Calculations on a Cl atom (bonded to B, and to Al of the surface; Cl-B 2.08 Å, Cl-surface Al 2.25 Å) of intact adsorbed BCl3 on amorphous Al$_{2}$O$_{3}$ with a surface fluorine density of 7.2 nm⁻² (at a coverage of 0.90/nm²) with r2SCAN+rVV10 (remark: one small patch, and a learned potential made the glass; the surface is metastable, as it has a lower form; partly dissociated, with a bond stretched by over 18%; at best metastable, as a reacted form is lower; a bond of the surface opens) yield a height z (z = 0 at the top heavy atom of the adsorbate-free surface) of 0.6 Å.